Simulation summary

| compound | symmetry | system | method | remark | result |
|---|---|---|---|---|---|
| dissociative ionization of gaseous GaCl<sub>2</sub>(OSiH<sub>3</sub>) into GaCl(OSiH<sub>3</sub>) + Cl⁺ + 2 e⁻ by electron impact | - | - | ωB97M-V//ωB97X-D3(BJ) | not checked against measurements | thermochemical threshold E<sub>th</sub>(0 K) 17.15 eV |
| alpha-quartz SiO2 | P3221 | interstitial Cu, charge +2, spin 1/2, about C1 symmetry, nucleus: O with 2 Si at 1.65 to 1.67 Å and 1 Cu at 2.26 Å, 2.26 Å from the atom with the most spin | HSE06 | the sign means little, as η is near 1 | quadrupolar coupling constant χ of oxygen-17 -4.61 MHz; EFG asymmetry parameter η 0.99 |
| gaseous ZrF2(OH) | - | name: difluoro(hydroxo)zirconium | ωB97X-D3(BJ) | - | Hirshfeld charge on Zr 0.79 e; q<sub>Hirshfeld</sub> per F atom -0.30 e; OH group charge (Hirshfeld) -0.20 e; Hirshfeld atomic spin population of zirconium 0.97; Hirshfeld spin population ρ<sub>spin</sub> of each F 0.01; OH ligand Hirshfeld spin population 0.01 |
| (O<sub>2</sub>)_i in amorphous In–Ga–Zn–O (In:Ga:Zn = 5:1:3) | - | sites beside voids, averaged | HSE06 (relaxed in HSE06) | a learned potential made the glass; not checked against measurements, and a related check on crystals missed; the sites that gave a value needn't be typical | effective U of the defect 0.41 eV |